crystal & symmetry & functional & remark & E$_{form}$ [eV atom⁻¹] \\
\hline
CuHfNS & #166 & DFT-PBEsol & - & -1.17 \\
Au$_{8}$Zn$_{2}$Sn & #12 & optB88-vdW & doubtful: it includes the strain energy of another functional's geometry & -0.05 \\